Calculated properties

## CaCdSn2Se4 (No. 10), hydrogen interstitial (H_i)
HSE06 results
E(+/0) - E_VBM: 0.27 eV
E_CBM - E(+/0): 0.00 eV

## xenotime YPO4 (No. 141), carbon-for-oxygen substitution (CO)
r²SCAN with HSE06 band edges results
remark: further charges may be stable
E(2+/0) - E_VBM: 2.00 eV
E_CBM - E(2+/0): 5.82 eV
E(0/-) - E_VBM: 4.14 eV
E_CBM - E(0/-): 3.68 eV
E(-/2-) - E_VBM: 5.24 eV
E_CBM - E(-/2-): 2.58 eV